Calculated properties

r2SCAN predicts that the Sc-Zn compound Sc$_3$Zn$_{11}$ (Immm) has a lightness (L*) of 78, a CIELAB red-green coordinate a* of 2, a yellowness (b*) of 5 and a chroma (C*$_{ab}$) of 6. r2SCAN predicts that niobium palladium telluride (Nb$_2$PdTe$_4$) (C2/m) has a density of states at the Fermi level with spin-orbit coupling of 0.58 per eV per atom. r2SCAN gives the Ti-Ta-Au compound Ti$_2$TaAu (P4/mmm) a wavelength of the reflectance dip of 410 nm and a reflectance at the dip of 47 %. r2SCAN gives manganese nitride (Mn$_2$N) (C2/m) an atomic volume of 11.0 Å^3/atom.